Calculated properties

| Compound | Symmetry | System | Functional | Result | experimental value |
|---|---|---|---|---|---|
| Ba2ZnTe2F2 | P-4m2 | +1.12% shear strain between [001] and [100] | r2SCAN | E(ε) − E(0) 0.323 meV per atom; tangential stress 0.345 GPa | - |
| C2Br4S2 | P21/c | - | GW (G0W0 from PBEsol) | calculated E_gap 4.0 eV | - |
| ZnAlSbTe | R3m | +2% uniaxial deformation along [11̄00] | HSE06 | calculated direct gap E_g,dir 1.903 eV | - |
| TaNbRu2 | Imma | - | PBEsol | calculated E_gap 0.0 eV | - |
| InGa₂BSb₃P | Cm | - | CAM-B3LYP | calculated E_gap 2.0 eV | - |
| Au₂HPS₄ | P1 | - | PBEsol | softest optical mode frequency at q = 0 (negative if unstable) 46.67 cm⁻¹; relative permittivity ε_r (electronic contribution, averaged over directions) 6.384; mean long-wavelength refractive index 2.527 | - |
| ordered GdAs₀.₂Sb₀.₈ | I4/mmm | lattice parameters set to Y₅AsSb₄ values | PBEsol | mean NN distance 2.980 Å; average Gd-site bond length (6 nearest neighbors) 3.027 Å | - |
| cubic Na₃Sb | - | -1% uniaxial deformation along [001] | revM06 | calculated direct gap E_g,dir 2.679 eV; E(ε) − E(0) 0.159 meV per atom; uniaxial stress (tension positive) -0.129 GPa | unstrained Na3Sb (α, P63/mmc): band gap = 1.1 eV |
| ordered In₀.₇₅Al₀.₂₅Sb₀.₂₅As₀.₇₅ | Pm | - | HSE06 | average distance between As and its 4 nearest neighbours 2.613 Å; average distance between Sb and its 4 nearest neighbours 2.754 Å | - |
| Ta2AsP | Pmc21 | on the lattice of Mo2AsP | HISS | calculated E_gap 0.0 eV | - |
| ordered Hg₀.₂Zn₀.₈S₀.₂Te₀.₈ | R3m | +0.5% uniaxial deformation along [11̄00] | r2SCAN | mean transverse strain ε_trans -0.149 % | - |
| ordered Ca₂NBr₀.₅I₀.₅ | R3̄m | - | B3LYP+SOC | calculated direct gap E_g,dir 3.659 eV | - |